| crystal | space group | case | theory | isotropic part of the ¹⁷O hyperfine tensor [MHz] | A_dip(¹⁷O) (A∥ = A_iso + 2A_dip) [MHz] | nuclear quadrupole coupling constant of ¹⁷O [MHz] | EFG asymmetry parameter η | net spin within the atom's Voronoi cell [electrons] | net s-electron spin within the atom's projector augmented-wave sphere [electrons] |
|---|---|---|---|---|---|---|---|---|---|
| monoclinic hafnium oxide | P21/c | tin incorporated on the hafnium sublattice next to an oxygen self-interstitial, charge +1, spin 1/2, about C1 symmetry, nucleus: O with 1 Sn at 2.05 Å and 2 Hf at 2.07 to 2.15 Å, 3.3 Å from the atom with the most spin | hybrid DFT (HSE06) | -3.98 | -2.18 | -4.04 | 0.56 | 0.011 | 0.001 |